When S1 Se1 Zr1 [P3m1, trigonal] (temp. 300 K) is calculated with r²SCAN+rVV10, the frequency below which heat is carried (50%) is 47 cm-1 and the frequency below which heat is carried (90%) is 123 cm-1.
We ran r²SCAN+U on Ge1 Mg1 Ni1 O4 [Imma, orthorhombic] (temp. 300 K) and found that its frequency below which heat is carried (50%) is 88 cm-1 and its frequency below which heat is carried (90%) is 193 cm-1.
When Ag2W2O7 [P-1] (at 300 K) is calculated with r2SCAN meta-GGA, the frequency below which heat is carried (50%) is 36 cm-1 and the frequency below which heat is carried (90%) is 371 cm-1.
We ran r2SCAN meta-GGA on Bi2 Cu1 O4 [I4cm, tetragonal] (temp. 300 K) and found that its frequency below which heat is carried (50%) is 40 cm-1 and its frequency below which heat is carried (90%) is 195 cm-1.
When ordered In0.5Ga0.5N [Pmc21, orthorhombic] (temp. 300 K) is calculated with r2SCAN meta-GGA, the frequency below which heat is carried (50%) is 80 cm-1 and the frequency below which heat is carried (90%) is 187 cm-1.
When Ni3 O6 Te1 [R3, rhombohedral] (temp. 300 K) is calculated with r²SCAN+U, the frequency below which heat is carried (50%) is 77 cm-1 and the frequency below which heat is carried (90%) is 150 cm-1.
When Ba1 K2 O7 Ta2 [I4/mmm, tetragonal] (temp. 600 K) is calculated with r2SCAN meta-GGA, the frequency below which heat is carried (50%) is 81 cm-1 and the frequency below which heat is carried (90%) is 350 cm-1.
When Ba2 Mn1 S3 [Pnma, orthorhombic] (temp. 600 K) is calculated with r²SCAN+rVV10, the frequency below which heat is carried (50%) is 38 cm-1 and the frequency below which heat is carried (90%) is 99 cm-1.